Relaxed structures from a DFT study of these cases, among others:
- the reaction HBr(g) → HBr(surface, split or whole) on initially bare bixbyite In2O3(111), after adsorbing 0.6 HBr per nm²
- the reaction HBr(g) → HBr(surface, split or whole) on initially bare bixbyite In2O3(111), after adsorbing 1.7 HBr per nm²
- the removal of one surface atom as H2O(g) on initially bare bixbyite In2O3(111), after adsorbing 1.7 HBr per nm²
- the reaction HBr(g) → HBr(surface, split or whole) on initially bare bixbyite In2O3(111), after adsorbing 3.4 HBr per nm²
- the removal of one surface atom as InBr3(g) on initially bare bixbyite In2O3(111), after adsorbing 3.4 HBr per nm²
- the removal of one surface atom as H2O(g) on initially bare bixbyite In2O3(111), after adsorbing 3.4 HBr per nm²
- the reaction HBr(g) → HBr(surface, split or whole) on initially bare bixbyite In2O3(111), after adsorbing 5.1 HBr per nm²
- the removal of one surface atom as InBr3(g) on initially bare bixbyite In2O3(111), after adsorbing 5.1 HBr per nm²

They can include metastable forms and reference structures, such as a clean host or a free molecule. Learned potentials proposed many of the starting structures, and made any amorphous part.

The surface at one coverage (Br9H9In48O72), relaxed in r2SCAN+rVV10 with the first 40 atoms held:
138
Lattice="14.3236 0 0 -7.1618 12.4046 0 0 0 27" pbc="T T F"
O -0.072 6.263 2
O 1.769 9.211 2
O -1.705 9.331 2
O 3.417 6.011 2.369
O -3.668 6.436 2.37
O 0.243 12.359 2.369
O 10.505 0.03 2.508
O 8.788 2.981 2.468
O 1.933 3.287 2.508
O 5.347 3.3 2.468
O 7.343 6.12 2.468
O 9.039 9.083 2.508
In -0.003 8.268 2.784
In 6.966 1.944 2.857
In 9.152 5.06 2.857
In 5.36 5.396 2.857
In -1.804 5.543 2.966
In 3.259 8.071 2.965
In -1.463 11.191 2.966
In 10.611 2.016 3.104
In 3.6 2.203 3.105
In 1.517 5.307 3.093
In 7.267 8.181 3.105
In -3.327 8.433 3.094
In 1.802 11.065 3.093
In 0.326 2.225 3.333
In -5.4 11.005 3.333
In 5.066 11.575 3.333
O 1.904 0.682 3.372
O 12.775 1.308 3.37
O 6.798 10.41 3.373
O 5.116 0.781 3.595
O 11.085 4.04 3.595
O 5.277 7.579 3.595
O -0.346 4.232 3.854
O 3.665 9.989 3.854
O -3.326 10.585 3.854
O 1.596 7.308 4.069
O -1.633 7.364 4.07
O 0.03 10.133 4.069
O 8.793 5.154 4.94
O 7.241 2.225 4.954
O 5.438 5.019 4.951
O 10.502 1.865 5.241
O 3.513 2.366 5.234
O 7.46 8.164 5.235
O 1.928 4.87 5.328
O -3.926 8.3 5.338
O 1.974 11.659 5.311
O 0.288 1.972 5.492
O -5.6 11.158 5.48
O 5.289 11.678 5.485
In 5.371 1.22 5.74
In 10.567 4.038 5.741
In 2.049 0.856 5.841
In 12.545 1.348 5.847
In 5.568 7.087 5.766
In 6.871 10.202 5.777
In 7.155 4.152 5.919
In 0.02 4.156 5.996
In -3.576 10.314 5.998
In 3.526 10.347 5.963
In 1.732 6.945 6.122
In 8.972 6.966 6.137
In -2.029 7.444 6.123
In 0.296 10.451 6.131
In 8.712 1.137 6.188
In 3.769 4.275 6.174
O -0.313 6.231 6.511
O 1.931 9.023 6.514
O 5.189 9.04 6.502
O -1.616 9.57 6.493
O -1.936 3.374 6.596
O -3.286 12.382 6.597
O 6.837 0.094 6.722
O 10.807 5.888 6.729
O 3.81 6.435 6.745
O 5.578 3.065 6.96
O 8.87 3.308 6.981
O 7.032 5.997 7.037
O 1.667 0.978 7.94
H 5.609 2.985 7.932
H 8.924 3.472 7.941
O 7.163 10.494 7.884
O 12.616 0.939 7.955
O 0.3 3.981 8.136
O -3.896 10.128 8.149
O 3.562 10.648 8.116
O 9.101 0.72 8.185
O 3.277 4.09 8.184
O 9.042 7.493 8.206
O 1.561 7.004 8.346
O -1.947 7.582 8.324
O 0.38 10.301 8.333
In 5.296 9.542 8.608
In -1.685 9.615 8.728
In -1.565 3.055 8.772
In -0.3 6.12 8.752
In 2.034 9.113 8.799
In -3.763 12.2 8.799
In 0.002 0.003 8.886
In 3.387 6.085 8.877
In -3.546 6.299 8.9
In 0.1 12.371 8.917
In 10.853 0.149 9.121
In 1.873 2.885 9.116
In 7.456 6.288 9.081
In 8.674 9.398 9.097
O 9.118 4.911 9.286
O -1.969 5.014 9.425
O -1.825 11.599 9.36
O 3.89 8.153 9.532
O 6.742 8.341 9.567
O 5.351 5.753 9.729
O 0.025 1.937 9.962
O 11.308 2.06 9.976
Br 6.625 2.365 9.974
O -5.592 11.371 10.03
O 5.479 11.419 9.98
O 3.216 1.493 10.071
H 9.065 4.51 10.162
H 5.395 4.883 10.159
H 4.048 1.82 10.443
H 10.702 2.498 10.579
Br -0.058 8.258 10.744
H -0.026 1.879 10.938
H 5.557 11.269 10.935
Br 1.955 4.89 10.978
Br -4.066 8.061 11.007
Br 2.013 11.506 10.977
In 5.571 7.549 11.164
O 7.329 6.294 11.263
H 8.087 6.728 11.68
In -5.526 11.544 12.11
Br 6.975 9.754 12.672
Br -3.202 11.253 12.845
Br 0.451 1.162 13.019
Br 4.048 7.41 13.064
